Computed values

Calculations on Mg<sub>3</sub>S<sub>2</sub>Se(0 1 0) surface (space group Immm) (t<sub>film</sub> = 7.9 Å) with HSE06 yield an average nearest-neighbor distance ⟨d<sub>NN</sub>⟩ of 2.581 angstrom, a separation of the film's two opposite outermost atomic planes of 5.532 angstrom and a shortest interatomic distance d<sub>min</sub> of 2.515 angstrom.
With HSE06, we obtain for In2Ga2STe5 (space group Cm) a calculated energy gap of 0.7 eV.
Calculations on P substituting for Ge in stannite Cu2HgGeS4 (space group I-42m) (1 in 4) with r2SCAN+D3(BJ)-ATM yield an energy of substitution of 1.6 eV.
With r2SCAN, we obtain for InPd<sub>2</sub>Ti(1 1 0) surface (space group Fm-3m) (t<sub>film</sub> = 6.7 Å) a surface formation energy of 1.4 J/m2.
With r2SCAN+D3(BJ)-ATM, we obtain for Sn<sub>3</sub>Pd<sub>12</sub>Ti (space group P4/mmm) a DOS within ~0.4 eV of E<sub>F</sub> of 0.285 states/eV per atom.
Calculations on neutral Si<sub>i</sub> in Ni<sub>3</sub>CoSi<sub>8</sub> (space group Cmmm) (24-atom simulation cell, with respect to the elemental phases) with SevenNet-0 (machine-learned potential) yield a ΔE<sub>f</sub> of 3.5 eV.
With HSE06, we obtain for neutral W<sub>i</sub> in InWBa<sub>2</sub>O<sub>6</sub> (space group Fm-3m) (30-atom simulation cell) a DOS within ~0.4 eV of E<sub>F</sub> of 0.194 states/eV per atom.
Calculations on NiPdF<sub>2</sub>(11-20) surface (space group R-3m) (t<sub>film</sub> = 4.3 Å) with HSE06 (remark: doubtful: it includes the strain energy of another functional's geometry) yield a surface formation energy of 0.4 J/m2.
With sX-LDA, we obtain for Zn<sub>4</sub>BeS<sub>5</sub> (space group I-4m2) an effective mass of electrons of 0.22 m_e.
Calculations on thortveitite-type manganese pyroarsenate(1 1 0) surface (t<sub>film</sub> = 15.7 Å) with LDA (remark: not the ground state) yield a magnetic moment per atom of 0.9 μ_B/atom.
Calculations on the (10-10) surface of K2AlF6 (space group P-3m1) (9.7 Å film) with PBEsol yield a surface formation energy of 0.2 J/m2.
Calculations on Ni<sub>4</sub>RuCo<sub>3</sub>Si<sub>4</sub> (space group Pm) with r2SCAN yield a Voigt-Reuss-Hill Poisson ratio ν<sub>VRH</sub> of 0.316, an isotropic aggregate V<sub>P</sub> of 6.438 km/s, a polycrystalline transverse sound velocity of 3.337 km/s and a Debye temperature Θ<sub>D</sub> from the average sound velocity of 499.2 K.
Calculations on Hf2ZrC2N (space group P-3m1) with PBEsol yield an enthalpy of formation of -1.3 eV per atom.
With r2SCAN, we obtain for In<sub>Zn</sub> in ZnCaSrPAs (space group Cmc2<sub>1</sub>) (substitution level 1/6) an a-axis lattice constant of 4.276 angstrom, a b lattice parameter of 16.65 angstrom, a cell parameter along the c axis of 6.855 angstrom, an avg. dopant–NN distance (4 neighbors) of 2.668 angstrom and a change in cell volume per atom of 1.416 %.
With PBEsol, we obtain for Ca3PtGa3Sn2 (space group P-62m) an incompressibility of 61 GPa.
With r2SCAN, we obtain for Zn<sub>2</sub>Au<sub>2</sub>LaMg (space group C2/m) an a-axis lattice constant of 7.786 angstrom, a b lattice parameter of 4.491 angstrom, a cell parameter along the c axis of 7.022 angstrom, a density of 9.304 g/cm^3, an average nearest-neighbor distance ⟨d<sub>NN</sub>⟩ of 2.768 angstrom and an average bond length from Mg to its 12 closest atoms of 2.953 angstrom.